compound, symmetry, method, result
CsBSe₃, "P2₁/c, No. 14", r²SCAN+rVV10, energy separation between the two highest valence bands 0.10 eV
YScIrZn, "F4̄3m, No. 216", DFT (r2SCAN), ε2 at 3 eV excluding the intraband (Drude) term 10; ε2 at 5 eV excluding the intraband (Drude) term 14
AgSeF₆, "P312, No. 149", DFT (r2SCAN), Se–F nearest-neighbor distance 1.86 Å; Ag–F nearest-neighbor distance 2.32 Å
RbPaBr₅, "C2/c, No. 15", r²SCAN+rVV10, barycentre of the filled part of the Br 4p band referenced to the valence band edge Ev -3.32 eV
MgAlH5, C2221, r²SCAN shifted to the HSE06 gap, direct absorption onset at α = 1 μm⁻¹ 5.12 eV; calculated offset of the absorption onset above the band gap 0.73 eV; direct absorption onset at α = 10 μm⁻¹ 5.74 eV; 589 nm absorption coefficient due to k-conserving transitions 0.00 per μm; maximum theoretical PV efficiency for a 0.5-micrometer-thick absorber (direct absorption only) 0.0 %
Mn₅Rh₆Sb, "Immm, No. 71", DFT (r2SCAN), antimony site moment -0.04 μ_B
BaRu(AsO₄)₂, "P3̄, No. 147", DFT (r2SCAN), me* 6.60 m₀
C₃H₇NO₄, "Pna2₁, No. 33", r²SCAN+rVV10, me* 4.50 m₀